Within optB88-vdW//rev-vdW-DF2, conversion of the ring species cyclo[C(CHCH2)CHCHCHCH]* to cyclo[C(CHCH)CHCHCHCH]* with release of H* onto Co(0001) (remark: not checked against measurements) is found to have a reaction energy (each species adsorbed separately) of 0.04 eV. an O vacancy near the interface of amorphous Al2O3 on β-Ga2O3(-201) (4.4 Å into the amorphous Al2O3 from interface 2, at a site bonded to 3 Al, Fermi level at the VBM of β-Ga2O3, against O2 molecules) was studied in HSE06 (remark: one site in one model; not checked against measurements), where its formation energy (charge +1) equals 1.98 eV and its formation energy (charge 0) equals 6.57 eV. Within RPBE//rev-vdW-DF2, the reaction Al(CH3)2Cl* → Al(CH3)Cl* + CH3* on Al/Rh-terminated RhAl(110) (remark: this method puts whole depositions too far uphill) is found to have a reaction energy (each species adsorbed separately) of -0.16 eV. Within HSE06, Ge_W defect in a free-standing 2H-WSe2 monolayer (remark: such sites, shapes and spins missed their lab check) is found to have a Bader charge of the Ge atom (charge -1) of 1.04 e, a net spin moment (charge -2) of 0.0 μB, a distance from the Ge atom to its nearest neighbour, Se (charge -2) of 2.54 Å and a Bader charge of the Ge atom (charge -2) of 1.08 e. rutile TiO2 with 1 Sn for Ti in 8 formula units ((101) film clamped to the lattice of IrO2, space group P-1, the ideal rutile cell's axes, single domain at 0 K and fixed strain) was studied in r²SCAN+rVV10 with PBEsol's Born charges and ε∞ (remark: this method missed its lab check; a very soft mode makes the permittivity uncertain normal to the film; for one orientation of the dopants; undoped rutile TiO2 comes out much too soft), where its mean static permittivity equals 790, its static permittivity normal to the film equals 940, its static permittivity along a equals 1360, its static permittivity along b equals 720 and its static permittivity along c equals 295. Within r²SCAN+rVV10, the removal of one surface atom as MgF2(g) on fluorinated MgO(111) (13.1 bridging F/nm²) after O → 2 F exchange at 1.1 sites per nm² (in-plane supercell area: 0.92 nm2) (remark: not checked against measurements; a rebuilt layer, which a real surface needn't reach; an upper bound) is found to have a removal energy (at the easiest site found, with any ligands taken from the surface) of 4.40 eV. Within r²SCAN+rVV10, W_2 on ML 1T-HfS2 (adsorption only, no surface reaction) (remark: this method missed its lab check; rests on an intact structure that is metastable against reacting with the surface) is found to have an energy of the heaped or upright form less the flat-lying form of 0.66 eV. Within r²SCAN ΔSCF, the O atom (of those within 4 Å) whose 1s level changes most at interstitial H (charge -1) in a-InGaZnO4 at a low density of 5.24 g/cm³ (remark: not checked against measurements; a learned potential made the glass; some sites aren't minima in HSE06; some sites include a lasting rearrangement of the glass; most sites probably have a lower form) is found to have a scatter (1σ) of the core-level O 1s binding-energy shift (over 32 sites) of 0.44 eV.